1. monoclinic Ga2Te4Se (C2/m): LDA (remark: doubtful: the cell and its end members may not have kept one structure) energy of mixing from Ga2Se5 and Ga2Te5 in the C2/m structure 47.28 meV/atom